Compound & Symmetry & System & Theory & Ionization potential [eV] \\
\hline
potassium monouranate(001) slab & #139 & 19.8 Å thick & PBEsol+SOC & 3.41 \\
BaAuSbTe3 & P21/m & (010) surface, 6.7 Å film & HSEsol & 4.65 \\
Ba2TlPCl2(11-20) slab & #187 & 6.6 Å thick & LDA & 2.96 \\
Pb3SnSSe3(010) slab & #8 & 8.5 Å thick & HSE06 & 4.88 \\
Mg2CdS2Se(100) slab & #36 & 18.5 Å thick & LDA & 6.17 \\
Bi2S2Se & - & sheet & r2SCAN+D4 & 6.62 \\
ordered Cd0.25Zn0.75O(100) slab & #121 & 7.0 Å thick & r2SCAN & 6.52 \\
phosphonium bromide & #129 & sheet, 3L & PBEsol+D3(BJ) & 6.58 \\
KGeTe3(001) slab & #2 & 6.5 Å thick & r2SCAN & 3.86 \\
ordered SrSe0.8Te0.2(100) slab & #87 & 14.9 Å thick & PBEsol+D3(BJ) & 4.20 \\
Cd3STe2(010) slab & #44 & 13.3 Å thick & HISS+SOC & 5.98 \\
In4GaAs3Sb2 & Cm & (010) surface, 4.4 Å film & HSE06 & 5.36 \\